Computed values

Task: estimate the rev-vdW-DF2 result for Mg₃Zr₄ [P6₃/m, hexagonal] (remark: doubtful: it includes the strain energy of another functional's geometry).
Answer: formation energy 0.03 eV per atom

Q: What does HSE06+D3(BJ) give for GdIS [Pmmn, orthorhombic] (remark: doubtful: it includes the strain energy of another functional's geometry)?
A: The formation energy is -2.19 eV per atom.

Q: What does TM give for Cl₄NaTl [I4₁/a, tetragonal]?
A: The formation energy is -1.17 eV per atom.

Q: What does SevenNet-0 (machine-learned potential) give for Mn4Co3CuZn8 [Fmmm]?
A: The formation energy is 0.02 eV per atom.